formula, space group, functional, remark, result
Ga3PSb2, P3m1, WC, -, calculated bandgap energy 0.0 eV
AuLiGa, F-43m, MACE-MPA-0 (machine-learned potential), without LO-TO splitting, highest Γ-point phonon frequency 289 cm-1